DFT results

When BiNbO4 (Imm2, no. 44) is calculated with DD-r2SCANH with spin-orbit coupling, the theoretical Eg is 4.92 eV. In the lab, BiNbO4 (phase not stated) shows a band gap of 2.6 eV. When Ba3Zn3N4 (Pmmm, no. 47) is calculated with r2SCAN, the theoretical Eg is 0.00 eV. When LaCoGe2 (Cmcm, no. 63) is calculated with r2SCAN, the theoretical Eg is 0.00 eV. We ran HSE06 on eitelite Na2Mg(CO3)2 and found that its theoretical Eg is 6.61 eV. When Cs2CdSe3 (Cc, no. 9) (start: HSE06) is calculated with GW (G₀W₀@HSE06), the theoretical Eg is 3.37 eV. We ran GW (G₀W₀@HSE06) on Na6Cd2O2(O2)3 (R3m) and found that its theoretical Eg is 3.28 eV. When Rh3B7O13Br (F-43c, no. 219) is calculated with HSE06, the theoretical Eg is 3.11 eV. We ran r2SCAN on Sr2YAlO5 (Ima2) and found that its theoretical Eg is 4.64 eV. We ran DD-r2SCANH on AlF3 (P6322) and found that its theoretical Eg is 14.76 eV. Experimentally, AlF3 (R-3c) has a band gap of 11.0 eV (approximate value). When MgB8H6 (C2/m) is calculated with HSE06, the theoretical Eg is 3.50 eV. We ran HSE06 on InAl3O6 (C2/c) and found that its theoretical Eg is 4.93 eV. We ran r2SCAN on CuVO2 (R-3m, no. 166) and found that its theoretical Eg is 0.24 eV.